1. amorphous InGaZnO4, H atom (neighbours Ga at 1.63 Å (which has 4 O), In at 2.24 Å (5 O); nearest O at 2.49 and 2.52 Å) at an O vacancy holding one H (charge -1; as H on metal; the missing O was bonded to 2 Ga and 1 Zn; nearest metals In at 2.0 Å, In at 2.1 Å, In at 2.4 Å, Ga at 2.8 Å and Ga at 3.5 Å): LAK on r²SCAN geometries (remark: such values missed their lab check, which had only other elements; a learned potential made the glass; it may ionize in a larger cell; metals trap two of the electrons, and in HSE06 such forms are almost never as stable as charge +1) ²H quadrupole coupling C_Q (eQV_zz/h) 0.050 MHz, ηQ 0.28
2. H-decorated O vacancy near the interface of amorphous HfO2 on amorphous In3GaZn2O8, 6.4 Å into the amorphous In3GaZn2O8 from interface 1: TASK (remark: one site in one model; shallow levels aren't counted; the passivant doesn't stay bonded at the defect; a nearby site is lower; a lower state of another sort isn't counted) preferred charge state for a Fermi level at the valence band top of amorphous In3GaZn2O8 3 e, defect charge state with the Fermi level at the conduction band edge of amorphous In3GaZn2O8 1 e
3. dissociative ionization of gaseous BBr2(SH) by electron impact to give BBr2 + SH⁺ + 2 e⁻: ωB97M-V//ωB97X-D3(BJ) (remark: not checked against measurements) thermochemical threshold at 0 K 14.91 eV
4. Hf(NEtMe)4 adsorbed on α-quartz SiO2(0001) with 9.7 geminal silanols per nm², coverage 0.70 per nm², reacted: HfC12H33N4 (with H from the surface, on O), 1 C-H bond opened and 1 N-H bond formed: rev-vdW-DF2//r²SCAN+rVV10 (remark: the same calculation in r2SCAN+rVV10 missed its lab check; other products may be lower) ΔE_ads, reactive, from the gas phase (exothermic < 0) -1.72 eV
5. bare C54-phase TiSi2(001), reaction HfCp2Cl2 → Hf(C5H5)2Cl* + Cl* (HfCp2Cl2 = dichlorobis(cyclopentadienyl)hafnium), 1.57 nm² cell: r²SCAN+rVV10 (remark: this method missed its lab check on barriers; the slab has a lower form) ETS − E(separated reactants) -1.80 eV
6. hydrogen-terminated Si(001)-2×1 surface, reaction GeCl2(g) + H* → GeHCl2* (insertion in a surface bond) at a surface Si atom, 2.36 nm² cell: HSE06-D3(BJ)//r²SCAN+rVV10 (remark: not checked against measurements) barrier height ΔE‡ referenced to the adsorbed reactant state 1.17 eV, relative energy of the TS (separated reactants = 0) 0.43 eV, reverse activation barrier Ea,r 1.60 eV, effective barrier (largest climb from any state to a later one along the reaction path) 1.17 eV
7. Pd2Si (palladium silicide) in P-62m, Si interstitial: r²SCAN (remark: this method missed its lab check on diffusion in compounds; a lower path may exist; the crystal distorts easily, so it may depend on the cell) migration barrier in the basal plane 3.22 eV, Ea for diffusion in the a–b plane, formation energy included, stoichiometric material at 300 °C 3.76 eV
8. gas-phase dissociation Co(MeCp)2⁻ → Co(MeCp)⁻ + MeCp: ωB97M-V//ωB97X-D3(BJ) (remark: not checked against measurements) 0 K dissociation energy 3.71 eV
9. non-crystalline In–Ga–Zn oxide with [In]:[Ga]:[Zn] = 2:1:2, Zn atom (bonded to 4 O; 3.73 Å from the defect) at interstitial H (charge +1; as a hydroxyl; nearest metals Zn at 2.4 Å, Zn at 2.5 Å, In at 2.8 Å, Ga at 3.0 Å and In at 3.1 Å): r²SCAN (remark: such values missed their lab check; a learned potential made the glass) nuclear quadrupole coupling constant C_Q of ⁶⁷Zn -22.2 MHz, ηQ 0.77
10. atomic Si adsorbed on Mo(110) precovered with 10.7 O per nm², 1.12 nm² cell: RPBE//rev-vdW-DF2 (remark: the same calculation in rev-vdW-DF2 missed its lab check on clean surfaces; the layer has a lower arrangement that the search missed) formation energy w.r.t. SiH4(g) + H2(g) -0.09 eV, coverage-induced change in adsorption energy from the clean surface (positive if weaker) 0.80 eV
11. amorphous In-Ga mixed oxide with a molar In-to-Ga ratio of 1:1, O atom (bonded to 1 In and 2 Ga; 2.71 Å from the defect) at an O vacancy (charge +2; the missing O was bonded to 2 In and 1 Ga; nearest metals In at 2.1 Å, Ga at 2.5 Å, In at 2.6 Å, In at 3.2 Å and In at 3.3 Å): r²SCAN (remark: not checked against measurements; a learned potential made the glass; includes a lasting rearrangement of the glass; without the cell's charged background, about 0.2 eV higher per unit of positive charge; with the core hole its sign may differ) initial-state ΔBE(O 1s) vs. the O mean in the defect-free film 0.07 eV, initial-state oxygen 1s core-electron binding energy minus that of the same atom without the defect 0.03 eV
12. gaseous fluorotrimethylsilane (SiMe3F), F atom (bonded to Si), isolated molecule: r²SCAN on r²SCAN+rVV10 geometries ground-state QTAIM charge of F -0.86 e, Bader charge on F in the core-hole state, including the charge of the hole -0.01 e